## triclinic Sb4Se3Te3 (P1)
rSCAN results
theoretical gap between filled and empty levels: 0.149 eV

## trigonal Cd4S2SeTe (P3m1), Ga_Cd (next to 1 S and 3 Se), 1/16 substitution
GGA-PBE results
theoretical gap between filled and empty levels: 0.000 eV

## rhombohedral Al6C3N2 (R-3m), V_Al^{×} (next to 1 C and 3 N), 33-atom supercell
PBE+D3(BJ) results
theoretical gap between filled and empty levels: 0.000 eV

## trigonal SiGe (P-3m1), As_Ge (site 2 of 3), 1/24 substitution
HSEsol results
remark: doubtful: the step to a band edge, which was taken from another method's bands, may not hold here
theoretical gap between filled and empty levels: 0.000 eV

## trigonal SnGe3Si8 (P3m1), Ge_Si^{×} (site 3 of 8), 36-atom supercell
GGA-PBEsol results
theoretical gap between filled and empty levels: 0.070 eV

## orthorhombic indium arsenide (InAs) (Cmc21), Te_As, 12.5% Te doping, +1.2% biaxial strain in the (11-20) plane
LDA results
theoretical gap between filled and empty levels: 0.000 eV

## trigonal GeSi2 (P3m1), P_Si (site 7 of 8), with 12.5% phosphorus
PBE0 results
remark: doubtful: the step to a band edge, which was taken from another method's bands, may not hold here
theoretical gap between filled and empty levels: 0.000 eV

## CaC2-type BaO2, Lu_Ba, 1/8 substitution
PBE0@PBE results
theoretical gap between filled and empty levels: 3.562 eV
net spin moment of the cell: 1 μB
largest spin moment on one atom: 0.336 μB

## rhombohedral CuAlSSe (R3m), Pt_Cu, with 25% platinum
SCAN results
theoretical gap between filled and empty levels: 0.000 eV

## rhombohedral Co4GeSi3 (R3), Co_Ge^{×}, 32-atom supercell
TPSS results
remark: doubtful: the moment doesn't fit the electron count, so bands are partly filled on this k-mesh
theoretical gap between filled and empty levels: 0.000 eV

## orthorhombic CsGeBrI2 (Pmm2), Se_I (site 1 of 3), with 25% selenium
r²SCAN results
theoretical gap between filled and empty levels: 0.000 eV

## tungsten sulfide (WS2), S_W^{×} in a sheet, 36-atom supercell
HSE results
theoretical gap between filled and empty levels: 0.881 eV

## rhombohedral lanthanum yttrium aluminum oxide (LaYAl2O6) (R32), Pb_Al, 1/8 substitution
HSE06@PBE results
theoretical gap between filled and empty levels: 1.101 eV
net spin moment of the cell: 1 μB
largest spin moment on one atom: 0.242 μB

## tetragonal HgCdSTe (P-4m2), As_S, 1/8 substitution
GGA-PBE results
theoretical gap between filled and empty levels: 0.000 eV

## orthorhombic tantalum niobium phosphide (TaNbP2) (Imm2), Ge_P (site 3 of 6), with 8.33% germanium
RPBE results
theoretical gap between filled and empty levels: 0.000 eV

## monoclinic In2AlN2P (Cm)
GGA-PBEsol results
theoretical gap between filled and empty levels: 0.000 eV